Formula & Space group & System & Functional & Remark & Fermi contact term for ⁶⁹Ga [MHz] & Axial hyperfine coupling constant b of ⁶⁹Ga (with A∥ = a + 2b) [MHz] \\
\hline
wurtzite GaN & #186 & Mn–P complex (Mn_Ga–P_N), charge 0, spin 2, about C3v symmetry, nucleus: Ga with 4 N at 1.93 to 1.98 Å, 2.86 Å from the atom with the most spin, mean of 3 alike & HSE & the isotropic part lacks core polarization & 6.02 & 0.68 \\
β-Ga2O3 & #12 & S–vacancy complex (S_O–V_Ga), charge 0, spin 1/2, on the Ga site with 4 O at a mean 1.84 Å and the O site with 3 Ga at a mean 1.87 Å, about C1 symmetry, nucleus: Ga with 6 O at 1.92 to 2.13 Å, 3.63 Å from the atom with the most spin & HSE & a lower, rearranged state exists; the isotropic part lacks core polarization & -20.6 & 0.87 \\
zinc blende GaAs & #216 & Si–vacancy complex (Si_As–V_As), charge -1, spin 1/2, about C1 symmetry, nucleus: Ga with 3 As at 2.48 to 2.49 Å, with the most spin & PBEsol on HSE06 geometries & this charge is never the stable one; the isotropic part lacks core polarization & 1770 & 55.3 \\
Ga1 In1 O4 Zn1 & #10 & Rh on the Ga site (Rh_Ga), Ga and Zn ordered in rows, charge 0, spin 1, about Cs symmetry, nucleus: Ga with 5 O at 1.90 to 2.08 Å, 3.07 Å from the atom with the most spin & PBEsol on HSE06 geometries & the isotropic part lacks core polarization & -18.9 & 0.43 \\
2H-AlN & - & Ga–H complex (Ga_Al–H_i), charge 0, spin 1/2, about Cs symmetry, nucleus: Ga with 4 N at 1.94 to 1.95 Å, part of the defect, 2.46 Å from the atom with the most spin & HSE & this charge is never the stable one; the isotropic part lacks core polarization & 18.4 & 1.35 \\
zinc blende GaP & #216 & Pt on the Ga site (Pt_Ga), charge -2, spin 1/2, about Cs symmetry, nucleus: Ga with 4 P at 2.32 to 2.38 Å, 3.72 Å from the atom with the most spin, mean of 3 alike & r2SCAN on HSE06 geometries & the isotropic part lacks core polarization; in a test radical the isotropic part was over 25% off the all-electron value & 119 & 5.64 \\
α-quartz SiO2 & - & Ga–Ga complex (Ga_Si–Ga_Si), charge -1, spin 1/2, about C1 symmetry, nucleus: Ga with 4 O at 1.78 to 1.90 Å, part of the defect, 1.9 Å from the atom with the most spin & PBEsol on HSE06 geometries & the isotropic part lacks core polarization & -83.6 & 1.91 \\
Mg1 O1 & #225 & B–Ga complex (B_Mg–Ga_Mg), charge +1, spin 1/2, about Cs symmetry, nucleus: Ga with 6 O at 1.96 to 2.13 Å, part of the defect, 3.47 Å from the atom with the most spin & DD-PBE0 on HSE06 geometries & this charge is never the stable one; the isotropic part lacks core polarization & -3.10 & 0.25 \\